DFT results

Al4SbAs3 (P-42m, No. 111), neutral aluminum vacancy defect, +1.5% biaxial strain in the (001) plane, 64-atom supercell by DFT (PBEsol) -> mean radial shift ⟨Δr⟩ of the defect's first neighbours (negative if inward) -0.278 Å, largest displacement of a host atom 0.713 Å
WC-type NbN, (11-20)-oriented surface, 8.9 Å thick by DFT (PBEsol) -> workfunction 4.1 eV [measured: NbN (phase not stated): work function = 3.92 eV]